Simulation summary

zinc-blende boron arsenide, N_i defect, 1×10²⁰ cm⁻³ of defects in the +1 charge state, neglecting phonon-carrier scattering / HSE06 (partly with r2SCAN force constants) + T-matrix and Boltzmann transport (remark: the same calculation in r2SCAN missed its lab check on dopants that give free carriers; from a small supercell, whose images affect the defect strongly; rough, as an atom is too loosely held to be harmonic) / κL reduction at 300 K: 91 % / extra thermal resistivity at T = 300 K: 6.2 m K/kW